DFT results

| Compound | Case | Theory | Remark | O K-edge absorption cross section at the 1st of 3 peaks [Mb] | Oxygen K-edge photoabsorption cross section at peak 2 of 3 [Mb] | Maximum cross-section of the 3rd of 3 peaks in the O K-edge absorption spectrum [Mb] |
|---|---|---|---|---|---|---|
| low-density a-InGaZnO₄ model with ρ = 5.53 g·cm⁻³ | O atom (neighbours Zn at 1.96 Å (which has 4 O), In at 2.08 Å (4 O), In at 2.13 Å (5 O), In at 2.46 Å (5 O); 2.51 Å from the defect) at an O vacancy (charge +2; the missing O was bonded to 1 In, 1 Ga and 1 Zn; nearest metals Ga at 2.0 Å, Zn at 2.1 Å, In at 2.3 Å, Ga at 2.6 Å and Ga at 3.3 Å), 1 eV line broadening, absolute energy scale set by the measured peak of ZnO | LAK with a full core hole on r2SCAN geometries | not checked against measurements; a learned potential made the glass; includes a lasting rearrangement of the glass | 0.91 | 0.74 | 0.40 |